Simulation summary

Task: estimate the LDA result for LuFeSi (Pnma) (remark: doubtful: it includes the strain energy of another functional's geometry).
Answer: enthalpy of formation -0.73 eV/atom

Q: What does r²SCAN give for monoclinic NbAs2 (C2/m) (relaxed from C2)?
A: The enthalpy of formation is -0.62 eV/atom.

Q: What does MACE-MPA-0 (machine-learned potential) give for orthorhombic Hf2ZrGeO8 (Cmmm)?
A: The enthalpy of formation is -3.12 eV/atom.

Task: estimate the BLYP result for Y4AlSiNO8 (P21/c) (remark: doubtful: it includes the strain energy of another functional's geometry).
Answer: enthalpy of formation -3.49 eV/atom

Q: What does r²SCAN give for cubic NaAc2OsSe6 (Fm-3m)?
A: The enthalpy of formation is -1.09 eV/atom.

Task: estimate the WC result for trigonal LaGeNbO6 (P-31c) (remark: doubtful: it includes the strain energy of another functional's geometry).
Answer: enthalpy of formation -2.67 eV/atom

Task: estimate the r²SCAN result for rhombohedral LiIBr2 (R-3m).
Answer: enthalpy of formation -1.01 eV/atom

Task: estimate the HSE06 result for tetragonal Cs2ZrClBr5 (I4mm) (remark: doubtful: it includes the strain energy of another functional's geometry).
Answer: enthalpy of formation -1.94 eV/atom

Q: What does r²SCAN give for HfWO4 (I-4m2)?
A: The enthalpy of formation is -2.72 eV/atom.

Task: estimate the HSE06 result for Pb2CN2Cl2 (C2/m) (remark: doubtful: it includes the strain energy of another functional's geometry).
Answer: enthalpy of formation -0.49 eV/atom

Task: estimate the PBEsol result for monoclinic Mg2Zn4Se4TeS (Cm).
Answer: enthalpy of formation -0.79 eV/atom

Task: estimate the PBEsol result for Ba2Pt2Pd2Sb3 (I-4m2).
Answer: enthalpy of formation -0.74 eV/atom